Within r2SCAN with HSE06 band edges, the point defect Li_Zn in monoclinic Zn2Sn2As3N (space group C2) (reservoirs: phases into which the host would decompose) is found to have a midgap formation energy of 1.34 eV. Interstitial H in CaZn(CO3)2 (space group R-3) was studied in r2SCAN with HSE06 band edges, where its (-/+) CTL above the VBM equals 3.17 eV and its (-/+) CTL below the CBM equals 3.01 eV. Within r2SCAN+rVV10 with HSE06 band edges, the point defect Zn_Sr in orthorhombic Sr2ZnP2 (space group Ibam) (remark: further charges may be stable) is found to have an emission FWHM at 300 K for hole capture in charge state -2 of 0.31 eV. Within r2SCAN+rVV10 with HSE06 band edges, the point defect V_O in monoclinic SnHPO4 (space group P21/c) (Wyckoff position 4e at (0.49, 0.08, 0.77), chemical potentials fixed by the host's decomposition products) (remark: further charges may be stable) is found to have a formation energy in the +2 charge state with the Fermi level at the valence band maximum of -2.13 eV and a formation energy in the 0 charge state with the Fermi level at the valence band maximum of 0.41 eV.